First-principles data

model 2 of the a-SiO₂/a-InGaZnO₄ interface with a nearby O vacancy and added H, z = 0.5 Å into amorphous InGaZnO₄, with z = 0 at interface 1 | DFT-r2SCAN (remark: one site in one model; the passivant doesn't stay bonded at the defect; this method missed its lab check) | O–H bond length in charge state +3 0.971 Å | harmonic O-H stretch wavenumber, charge state +3 3686 cm^-1 | anharmonic O–H stretch-mode frequency at charge state +3 3510 cm^-1 | harmonic O–²H stretching frequency, charge state +3 2684 cm^-1 | ν_anh(O-D), charge +3 2590 cm^-1
oxygen vacancy with 2 incorporated hydrogen atoms near the interface of amorphous HfO₂ on amorphous InGaZnO₄, z = 5.7 Å into amorphous HfO₂, with z = 0 at interface 1 | DFT-r2SCAN (remark: one site in one model; the passivant doesn't stay bonded at the defect; this method missed its lab check) | O–H bond length in charge state +4 0.988 Å | harmonic O-H stretch wavenumber, charge state +4 3223 cm^-1 | anharmonic O–H stretch-mode frequency at charge state +4 2864 cm^-1 | harmonic O–²H stretching frequency, charge state +4 2346 cm^-1 | ν_anh(O-D), charge +4 2160 cm^-1
oxygen vacancy with 2 incorporated hydrogen atoms near the interface of amorphous Al₂O₃ on amorphous InGaZn₄O₇, z = 1.0 Å into amorphous InGaZn₄O₇, with z = 0 at interface 1 | DFT-r2SCAN (remark: one site in one model; the passivant doesn't stay bonded at the defect; this method missed its lab check) | O–H bond length in charge state +4 0.974 Å | harmonic O-H stretch wavenumber, charge state +4 3570 cm^-1 | anharmonic O–H stretch-mode frequency at charge state +4 3345 cm^-1 | harmonic O–²H stretching frequency, charge state +4 2599 cm^-1 | ν_anh(O-D), charge +4 2480 cm^-1
oxygen-vacancy–hydrogen complex near the interface of an amorphous Al₂O₃ film on amorphous InGaZnO₄, z = 1.6 Å into amorphous InGaZnO₄, with z = 0 at interface 2 | DFT-r2SCAN (remark: one site in one model; the passivant doesn't stay bonded at the defect; its depth differs with its charge; this method missed its lab check) | O–H bond length in charge state +3 0.984 Å | harmonic O-H stretch wavenumber, charge state +3 3367 cm^-1 | anharmonic O–H stretch-mode frequency at charge state +3 3093 cm^-1 | harmonic O–²H stretching frequency, charge state +3 2451 cm^-1 | ν_anh(O-D), charge +3 2307 cm^-1
N substituting for O, with H added, near the a-HfO₂/a-InGa₃Zn₂O₈ interface, z = 6.4 Å into amorphous InGa₃Zn₂O₈, with z = 0 at interface 1 | DFT-r2SCAN (remark: one site in one model; the passivant doesn't stay bonded at the defect; this method missed its lab check) | O–H bond length in charge state 0 1.010 Å | harmonic O-H stretch wavenumber, charge state 0 2776 cm^-1 | anharmonic O–H stretch-mode frequency at charge state 0 2221 cm^-1 | harmonic O–²H stretching frequency, charge state 0 2021 cm^-1 | ν_anh(O-D), charge 0 1736 cm^-1
oxygen vacancy with 2 incorporated hydrogen atoms near the interface of amorphous HfO₂ on amorphous In₂O₃, z = 6.5 Å into amorphous In₂O₃, with z = 0 at interface 1 | DFT-r2SCAN (remark: one site in one model; the passivant doesn't stay bonded at the defect; this method missed its lab check) | O–H bond length in charge state +4 0.966 Å | harmonic O-H stretch wavenumber, charge state +4 3732 cm^-1 | anharmonic O–H stretch-mode frequency at charge state +4 3551 cm^-1 | harmonic O–²H stretching frequency, charge state +4 2717 cm^-1 | ν_anh(O-D), charge +4 2620 cm^-1
oxygen-vacancy–hydrogen complex near the interface of an amorphous Al₂O₃ film on amorphous InGa₃Zn₂O₈, z = 2.0 Å into amorphous Al₂O₃, with z = 0 at interface 1 | DFT-r2SCAN (remark: one site in one model; the passivant doesn't stay bonded at the defect; this method missed its lab check) | O–H bond length in charge state +3 0.967 Å | harmonic O-H stretch wavenumber, charge state +3 3672 cm^-1 | anharmonic O–H stretch-mode frequency at charge state +3 3456 cm^-1 | harmonic O–²H stretching frequency, charge state +3 2673 cm^-1 | ν_anh(O-D), charge +3 2559 cm^-1
W substituting for In, with H added, near the a-HfO₂/a-In₃GaZn₂O₈ interface, z = 3.0 Å into amorphous In₃GaZn₂O₈, with z = 0 at interface 1 | DFT-r2SCAN (remark: one site in one model; the passivant doesn't stay bonded at the defect; this method missed its lab check) | O–H bond length in charge state +4 0.975 Å | harmonic O-H stretch wavenumber, charge state +4 3563 cm^-1 | anharmonic O–H stretch-mode frequency at charge state +4 3343 cm^-1 | harmonic O–²H stretching frequency, charge state +4 2594 cm^-1 | ν_anh(O-D), charge +4 2477 cm^-1
complex of one oxygen vacancy and 2 additional hydrogen atoms near the boundary between an amorphous Al₂O₃ film and bixbyite-phase In₂O₃(001), at a depth of 2.4 Å from interface 1 in bixbyite In₂O₃ | DFT-r2SCAN (remark: one site in one model; the passivant doesn't stay bonded at the defect; its depth differs with its charge; this method missed its lab check) | O–H bond length in charge state +4 0.970 Å | harmonic O-H stretch wavenumber, charge state +4 3643 cm^-1 | anharmonic O–H stretch-mode frequency at charge state +4 3452 cm^-1 | harmonic O–²H stretching frequency, charge state +4 2652 cm^-1 | ν_anh(O-D), charge +4 2550 cm^-1